First-principles data

Calculations on Hg2Zn3Se2S2Te in Pm with PET-OMAD-S (machine-learned potential) yield a formation energy of -0.42 eV per atom.
Calculations on a sheet of In2SSe2 in C2/m (1 layer) with rVV10 yield a formation energy of -0.43 eV per atom.